Simulation summary

| compound | symmetry | case | theory | remark | formation energy with Fermi level in mid gap [eV] |
|---|---|---|---|---|---|
| HgMg2Se3 | No. 9 | La_Hg defect, in the growth that favours it most | r2SCAN+rVV10 with HSE06 band edges | further charges may be stable | 1.28 |
| CdZnSe2 | P-4m2 | Se on Zn's site, in the growth that favours it most | r2SCAN+rVV10 with HSE06 band edges | further charges may be stable | 1.48 |
| columbite-type O6V2Zn | - | Vac_V defect, in the growth that favours it most | r2SCAN with HSE06 band edges | - | 5.71 |
| Ca2O4Sn | No. 55 | Ca_Sn defect, in the growth that favours it most | r2SCAN with HSE06 band edges | - | 1.85 |